First-principles data

[r²SCAN] SrCaO₄ in C2: computed bandgap = 3.47 eV